Calculated properties

- gaseous SnH2(PH3)⁻, doublet, in loosely held pieces, anion of: dihydrido(phosphine)tin: ωB97X-D3(BJ) zero-point energy 0.948 eV, lowest harmonic wavenumber 40 cm-1, highest harmonic wavenumber 2483 cm-1
- alpha-Ga2O3 (R-3c), antimony dopant on a gallium site, at the chemical-potential limit giving the lowest formation energy, Δμ(Sb) = 0 eV, Δμ(Ga) = -1.56 eV (elemental references): r2SCAN with HSE06 band edges (remark: not checked against measurements) formation energy with Fermi level at valence band top (charge +2) -5.00 eV, formation energy with Fermi level at valence band top (charge 0) 2.77 eV, formation energy with Fermi level in mid gap -0.37 eV
- Si dangling bond (backed by two N and one O) with added H near the interface of Si4O5N2 on Si(001), 4.1 Å deep in a-Si4O5N2, measured from interface 1: HSE06 (remark: one site in one model) net spin moment (charge state 0) 0.00 μB
- the gas-phase ion-pair formation e⁻ + Se(OH)(OEt) → Se(OH)⁻ + OEt⁺ (rearranged) + e⁻: r2SCAN-D4//ωB97X-D3(BJ) (remark: not checked against measurements) thermochemical threshold energy at 0 K 7.02 eV
- Rh(C2H4)(PF3)2 on Al/Rh-terminated RhAl(110): rev-vdW-DF2 (remark: this method missed its lab check) formation energy (against Rh(s), CH4(g), HF(g), PH3(g) and H2(g)) -3.51 eV
- aqueous cleavage of the B-N bond of B(NH2)(OH)-NHB(NH2)2 (a cluster model of boron nitride) by HF with H3O⁺, associative mechanism, 3 additional explicit waters, preformed etchant complex at 1 mol/L: ωB97M-V/SMD//B3LYP-D4 (remark: this method missed its lab check) electronic energy of the reactant complex relative to the separated reactants -97.1 kJ/mol, electronic energy of the first transition state relative to the separated reactants (B-F forms) -97.0 kJ/mol, electronic energy of the first intermediate relative to the separated reactants (adduct) -157.4 kJ/mol, electronic energy of the second transition state relative to the separated reactants (3 H transfers) -99.6 kJ/mol, electronic energy of the second intermediate relative to the separated reactants (adduct) -167.7 kJ/mol, electronic energy of the product complex relative to the separated reactants -188.9 kJ/mol
- elementary step CH3CH* + * → CH2CH* + H* on Cu(111): optB88-vdW//rev-vdW-DF2 (remark: the same calculation in rev-vdW-DF2 missed its lab check) activation barrier from the adsorbed reactant 0.89 eV
- the CsCl-type RuAl(110) / 7 atomic planes of Ti-terminated rock-salt TiN(111) / CsCl-type RuAl(110) junction, listed from the bottom up, matched at 6:10:6 surface cells, strained by up to 1.6%, each crystal's close-packed rows turned from the last one's by 19° then 19°: PBEsol (remark: the same calculation in r2SCAN missed its lab check; an idealized interface) work of adhesion (between the TiN and the upper RuAl) 4.82 J/m²
- reactant complex for gas-phase oxidative addition of HI to Ru(CO)3 to give RuHI(CO)3, singlet state: PBE0-D3(BJ)//ωB97X-D3(BJ) (remark: not checked against measurements) enthalpy at 298 K relative to the separated reactants -92.6 kJ/mol
- Ti3Pd5 (P4/mmm), r2SCAN structure: HSE06 (remark: the lattice has imaginary phonons at 295 K in one or more functionals) mean Fermi velocity 5.15 ×10⁵ m/s
- amorphous In-Ga-Zn oxide (In:Ga:Zn = 1:1:4), Zn atom (bonded to 5 O; 2.88 Å from the defect) at interstitial H (charge +1; as a hydroxyl; nearest metals Zn at 2.5 Å, In at 2.6 Å, Ga at 2.7 Å, In at 2.8 Å and Zn at 2.9 Å): r2SCAN (remark: such values missed their lab check; a learned potential made the glass) quadrupole coupling C_Q of ⁶⁷Zn 12.0 MHz, field-gradient asymmetry η 0.61
- TiI4 adsorbed on the Si-terminated TiSi(210) surface (b < c < a): RPBE//rev-vdW-DF2 (remark: the same calculation in rev-vdW-DF2 missed its lab check on binding energies) harmonic free energy of adsorption at 10 Pa (200 °C) 0.35 eV, harmonic free energy of adsorption at 10 Pa (300 °C) 0.62 eV, harmonic free energy of adsorption at 10 Pa (400 °C) 0.90 eV
- wurtzite GaN with Si on 12.5% of the cation sites and compensating vacancies on 4.17% of the cation sites, stress-free, one quasi-random Ga40Si6N48 cell, single domain: LDA (remark: not checked against measurements) elastic constant C11 350 GPa, elastic constant C12 129 GPa, elastic constant C13 94 GPa, elastic constant C33 385 GPa, elastic constant C44 94 GPa
- cubic TiN (Fm-3m), H at a vacancy trap on the N sublattice: PBEsol on rescaled r2SCAN geometries (remark: not checked against measurements) log10 of the vacancies per host atom needed to trap half of the H (100 °C) -38.9, log10 of the vacancies per host atom needed to trap half of the H (400 °C) -21.6, log10 of the vacancies per host atom needed to trap half of the H (800 °C) -13.5
- H-terminated Ge(100)-(2×1), one H per surface dimer atom, GeCl4 adsorbed, 1.28 nm² supercell: rev-vdW-DF2//r2SCAN+rVV10 (remark: not checked against measurements) molecular adsorption energy (negative if bound) -0.31 eV
- wurtzite AlN with Sr on 8.33% of the cation sites and Ge on 8.33% of the cation sites, stress-free, one quasi-random Al40Sr4Ge4N48 cell: PBEsol longitudinal sound speed along c at open circuit 9.37 km/s
- Ti-substituted BaTiO3 perovskite (1 Ti replacing Ba, 1 Ba vacancy, 8-f.u. cell), lowest in energy of the configurations tested, no applied stress, space group Pm: DD-PBE0 on r2SCAN+rVV10 geometries (remark: not checked against measurements) calculated band gap 3.4 eV
- O-vacancy defect in low-density a-InGaZnO4 (5.53 g cm⁻³), n = 32 electron-trap sites, EF = E_CBM: HSE06 (relaxed in HSE06) (remark: a learned potential made the glass; not checked against measurements) share of sites whose stable charge is 0 62 %, share of sites whose stable charge is +2 38 %
- Mo substitutional at the W site of freestanding single-layer 2H-WTe2: dielectric-dependent range-separated hybrid r2SCAN most stable charge with Fermi level in mid gap 0.00 e, only stable charge 0.00 e
- reaction NiCl2* + SiH3* → NiCl* + SiH3Cl* on Ni-terminated δ-Ni2Si(100) (axes b < a < c): r2SCAN+rVV10//rev-vdW-DF2 (remark: the same calculation in rev-vdW-DF2 missed its lab check; further bonds break past the saddle) activation barrier from the separately adsorbed reactants 1.25 eV
- amorphous Al2O3 with 7.2 OH/nm², MoOCl4 adsorbed on a full inhibitor layer of acetic acid (bound by AcOH + OH* → C2H3O2* + H2O; 5.4 per nm²), in-plane cell area 1.11 nm², pressure of the gas 10 Pa: transition-state theory on r2SCAN+rVV10 (remark: not checked against measurements; one patch of a glass that a learned potential made; the reference layer relaxed to a lower form; the slab has a lower form; with estimated vibrations) log10 of the equilibrium fractional coverage by the intact molecule, ignoring reactions (400 °C) -6.2
- the (11-24)[1-100] symmetric tilt grain boundary in hcp Os: r2SCAN (remark: not checked against measurements) work of separation 5.92 J/m²
- surface reaction CH3CH2CHC_ads → CH3CHCHC_ads + H_ads on IrAl(110), Al/Ir termination: rev-vdW-DF2 (remark: not checked against measurements) reaction energy (each species adsorbed separately) 0.07 eV
- Si(110), with one H on each top Si atom, etch step (*Si)(*SiH)2SiCl + H2O(g) → (*Si)(*SiH)SiCl(OH) + *SiH2 (H2O breaking the Si-Si chain bond), 1.25 nm² cell: r2SCAN+rVV10 Si-O distance at the transition state (a bond that the reaction forms) 1.80 Å, Si-H distance at the transition state (a bond that the reaction forms) 1.67 Å, O-H distance at the transition state (a bond that the reaction breaks) 1.37 Å, Si-Si distance at the transition state (a bond that the reaction breaks) 2.72 Å, lower bound on the transition state's imaginary frequency 956 cm-1
- amorphous Al2O3 on amorphous InGaZn4O7, O atom (bonded to 1 Si at 1.68 Å, 1 Ga at 1.90 Å and 1 Zn at 2.07 Å; bonded to the added Si; 3.7 Å into the amorphous InGaZn4O7 from the interface) at Si on Zn's site with added H (charge +3; 2.3 Å into the amorphous InGaZn4O7 from the interface) in a stack: r2SCAN ΔSCF on HSE06 geometries (remark: atoms' shifts narrowly missed their lab check; one small model of the interface; includes a wider rearrangement of the stack) core-level O 1s binding-energy shift (relative to the mean line inside the amorphous InGaZn4O7 without the defect) 2.10 eV
- amorphous oxide of Ga and Zn in the atomic ratio 1:2, O atom (bonded to 2 Ga and 1 Zn at 1.82 to 1.92 Å), quenched, defect-free, sample ID 2: HSE06 on r2SCAN geometries (remark: such values missed their lab check; a learned potential made the glass) quadrupole coupling C_Q of ¹⁷O 5.59 MHz
- strontium-doped ZrO2 in the polar Pca2_1 phase, Sr on 3.12% of cation sites with compensating V_O on 1.56% of O sites, film constrained in plane to the (001) net of the polar phase, biaxially strained by +3%, own lowest-energy orientation, alloy modeled by one Zr31SrO63 SQS: HSE06 on r2SCAN+rVV10 geometries (remark: not checked against measurements) calculated band gap (counting any defect levels) 5.1 eV
- AlCl2 + OCH2CF3 dissociation channel of the isolated AlCl2(OCH2CF3) molecule: B2GP-PLYP-D3(BJ)//ωB97X-D3(BJ) (remark: not checked against measurements) bond dissociation energy at 0 K 5.05 eV
- a-InGaZnO (In:Ga:Zn = 10:1:1), O atom (bonded to 4 In; 3.11 Å from the defect) at an O vacancy (charge 0; the missing O was bonded to 3 In; nearest metals In at 1.3 Å, In at 1.9 Å, In at 2.5 Å, In at 3.6 Å and In at 3.6 Å): LAK on r2SCAN geometries (remark: such values missed their lab check; a learned potential made the glass; includes a lasting rearrangement of the glass) quadrupole coupling C_Q of ¹⁷O 1.95 MHz
- surface reaction CH2CHCH(ads) + O(ads) → CHCHCH(ads) + OH(ads) on Mo(110): RPBE//rev-vdW-DF2 (remark: not checked against measurements) reaction energy (each species adsorbed separately) 0.75 eV
- the gas-phase insertion Al(CH3)2Cl + SiCl2 → Al(SiCl3)(CH3)2: collision-limit rate theory on PBE0-D3(BJ)//ωB97X-D3(BJ) (remark: the same calculation in ωB97M-V missed its lab check on rates; no saddle was found, and the real rate may be far lower; may be far slower at low pressure) log10 of an upper bound on the rate constant in cm³ molecule⁻¹ s⁻¹ (100 °C, high-pressure limit) -9.5, log10 of an upper bound on the rate constant in cm³ molecule⁻¹ s⁻¹ (200 °C, high-pressure limit) -9.4, log10 of an upper bound on the rate constant in cm³ molecule⁻¹ s⁻¹ (300 °C, high-pressure limit) -9.4, log10 of an upper bound on the rate constant in cm³ molecule⁻¹ s⁻¹ (400 °C, high-pressure limit) -9.4
- the gas-phase dissociative electron attachment e⁻ + Ga(SiH3) → Ga⁻ + SiH3: CCSD(T)//ωB97X-D3(BJ) (remark: not checked against measurements; an atom's spin-orbit lowering may be too small) thermochemical threshold energy at 0 K 1.99 eV